First-principles data

Compound; Space group; Case; Method; Remark; Result
hexagonal gallium mononitride; -; Au_Ga center, charge +1, spin 3/2, about C3v symmetry, nucleus: Au with 4 N at 2.12 Å, part of the defect and with the most spin; DD-PBE0 on HSE06 geometries; -; spin-up minus spin-down electron count in the atom's Voronoi cell 0.802 electrons
monoclinic hafnium dioxide; -; nearest-neighbor W_Hf–La_Hf pair, charge -2, spin 3/2, about C1 symmetry, nucleus: W with 6 O at 2.03 to 2.20 Å, part of the defect and with the most spin; HSE06; -; "spin-up minus spin-down electron count in the atom's Voronoi cell 2.239 electrons; l = 0 projected spin population in the atom's PAW sphere 0.105 electrons; integrated p spin density inside the atomic PAW sphere 0.005 electrons; d-orbital spin population in the atom's PAW sphere 2.097 electrons; f-projected spin magnetization within the atom's PAW sphere 0.002 electrons"
3C-carborundum; F-43m, cubic; Mn_Si center, 3C polytype, charge -1, spin 2, about Cs symmetry, nucleus: Si with 4 C at 1.83 to 1.89 Å, 3.11 Å from the atom with the most spin; DD-PBE0 on HSE06 geometries; -; spin-up minus spin-down electron count in the atom's Voronoi cell 0.027 electrons
monoclinic zirconium oxide; P2_1/c, monoclinic; nearest-neighbor Ti_Zr–Si_Zr pair, charge +1, spin 1/2, about C1 symmetry, nucleus: Si with 4 O at 1.64 to 1.68 Å, part of the defect, 2.83 Å from the atom with the most spin; HSE06; a lower, rearranged state exists; "spin-up minus spin-down electron count in the atom's Voronoi cell -0.005 electrons; l = 0 projected spin population in the atom's PAW sphere -0.002 electrons; integrated p spin density inside the atomic PAW sphere -0.004 electrons; d-orbital spin population in the atom's PAW sphere 0.001 electrons"
rutile SnO2; P42/mnm; In on Sn's site next to Sb on Sn's site, charge +1, spin 1/2, about Cs symmetry, nucleus: Sn with 6 O at 2.05 to 2.08 Å, 4.77 Å from the atom with the most spin, mean of 2 alike; r2SCAN on HSE06 geometries; -; spin-up minus spin-down electron count in the atom's Voronoi cell -0.001 electrons
zincblende SiGe; F-43m, cubic; Re_Si center, an ordered alloy, charge +1, spin 1, about Td symmetry, nucleus: Ge with 3 Si at 2.41 Å and 1 Re at 2.46 Å, 2.46 Å from the atom with the most spin, mean of 4 alike; r2SCAN on HSE06 geometries; -; spin-up minus spin-down electron count in the atom's Voronoi cell -0.016 electrons
α-quartz silicon(IV) oxide; -; nearest-neighbor Mg_Si–Hf_Si pair, charge -1, spin 1/2, about C1 symmetry, nucleus: Si with 4 O at 1.58 to 1.64 Å, 3.32 Å from the atom with the most spin; PBEsol on HSE06 geometries; HSE06, which gave the structure, may spread the hole too far; spin-up minus spin-down electron count in the atom's Voronoi cell 0.004 electrons
carbon; Fd-3m, cubic; nearest-neighbor C_i–Mg_C pair, charge -1, spin 1/2, about Cs symmetry, nucleus: C with 3 C at 1.34 to 1.41 Å, part of the defect and with the most spin; r2SCAN on HSE06 geometries; -; spin-up minus spin-down electron count in the atom's Voronoi cell 0.668 electrons